Simulation summary

Formula	Space group	Case	Functional	Remark	Result
Cd2HgS2Se	Cmc21	-	DFT (r2SCAN)	-	hole mass (harmonic mean over directions) 0.250 m_e
BiSbSeTe2	No. 166	nanosheet, 3 layers	rev-vdW-DF2	-	hole mass (harmonic mean over directions) 0.355 m_e
Zn3Hg2Se2Te3	No. 8	-	DFT (r2SCAN)	-	hole mass (harmonic mean over directions) 0.153 m_e
InSO3H	No. 2	-	LMBJ	doubtful	hole mass (harmonic mean over directions) 2.689 m_e
MgAg2I4	I-42m	-	PBEsol+D3(BJ)	-	hole mass (harmonic mean over directions) 0.529 m_e; shear modulus (Hill average) 4.84 GPa; Young's modulus (Hill average) 13.63 GPa; elastic constant C11 30.94 GPa; elastic constant C12 21.19 GPa; elastic constant C13 23.68 GPa
CdHgV2O6	P1	-	r²SCAN+D3(BJ)	doubtful	hole mass (harmonic mean over directions) 0.557 m_e
K6AsBi	No. 187	-	DFT (r2SCAN)	doubtful	hole mass (harmonic mean over directions) 1.273 m_e
Hf3PtS8	No. 10	-	r²SCAN+D3(BJ)	doubtful	hole mass (harmonic mean over directions) 0.686 m_e
Al7P4SbAs2	No. 1	-	DFT (PBEsol)	-	hole mass (harmonic mean over directions) 0.309 m_e; shear modulus (Hill average) 40.83 GPa; Young's modulus (Hill average) 104.0 GPa; highest zone-centre vibration of the computed cell 423.6 cm⁻¹; energy of mixing from Al7P4Sb3 and Al7P4As3 in the R3 structure 4.710 meV/atom; Poisson's ratio (Hill average) 0.274
SrCaZnAs2	No. 36	-	DFT (r2SCAN)	-	hole mass (harmonic mean over directions) 0.304 m_e
MgS2C2O6F6	R-3	sheet, 1 layer	r²SCAN+D3(BJ)	doubtful	hole mass (harmonic mean over directions) 6.074 m_e
Zn2ZrTi3O10	No. 8	-	hybrid DFT (HSE06)	-	hole mass (harmonic mean over directions) 2.780 m_e
AgZnPSO3	No. 1	-	hybrid DFT (HSE06)	-	hole mass (harmonic mean over directions) 2.222 m_e; energy of mixing from AgZnPO4 and AgZnPS4 in the I-4 structure -12.00 meV/atom
Rb4GaI5	No. 79	-	MS-PBEl	-	hole mass (harmonic mean over directions) 2.128 m_e
Pb4SnSe2Te3	No. 8	-	DFT (PBEsol)	doubtful: the gap is so narrow that the bands may be inverted	hole mass (harmonic mean over directions) 0.086 m_e
HfPt2S2Se4	C2/m	-	rVV10	-	hole mass (harmonic mean over directions) 0.605 m_e; shear modulus (Hill average) 21.08 GPa; Young's modulus (Hill average) 53.88 GPa; Poisson's ratio (Hill average) 0.278